Calculated properties

alpha-Sr2VO4, +1.5% biaxial strain in the (110) plane, other dimensions held / PET-OMat-S (machine-learned potential) / elastic strain energy 5.384 meV/atom / average in-plane normal stress (+ tensile, − compressive) 3.926 GPa